Al$_{2}$BiInP$_{2}$ (space group Cm) | r²SCAN | mean bond length between the Bi site and its 4 nearest neighbours 2.738 Å